Formula, Symmetry, Theory, Result
NaAu(CN3S2)2·3H2O, "P-1, triclinic", DFT-HSE06, "calculated direct gap E_g^dir 3.28 eV; calculated E_g^SOC 2.78 eV; calculated direct gap E_g,dir with spin-orbit coupling included 3.13 eV"
RaYAgTe3, "Cmcm, orthorhombic", r2SCAN+rVV10, calculated direct gap E_g^dir 1.42 eV; calculated E_g^SOC 0.85 eV
ZnSbBO5, "C2/c, monoclinic", DFT-r2SCAN, calculated direct gap E_g^dir 3.22 eV; calculated E_g^SOC 3.23 eV
Rb2PtSe2, "Immm, orthorhombic", DFT-HSE06, "calculated direct gap E_g^dir 2.69 eV; calculated E_g^SOC 2.06 eV; calculated direct gap E_g,dir with spin-orbit coupling included 2.59 eV"